DFT results

- hexagonal LiBaSb (P63/mmc): r²SCAN and r²SCAN+rVV10 clamped-ion dielectric permittivity ε(∞) 8.53, vibrational part of the static dielectric constant 10.8, refractive index 2.92, birefringence magnitude 0.153, reflectance R (hν < E_g) 0.240, electronic part of the polarisability (α_el) 16.2 Å³ per formula unit